Ni₂AuGa (No. 123), +2.4% biaxial strain in the (001) plane by DFT-r2SCAN → density of electronic states g(E) within roughly 0.2 eV on either side of the Fermi level 0.371 states/eV per atom, mean Fermi velocity ⟨v_F⟩ 2.757 10⁵ m/s, total energy per atom referenced to zero strain 7.322 meV per atom, half-trace of the in-plane stress tensor (compression negative) 3.598 GPa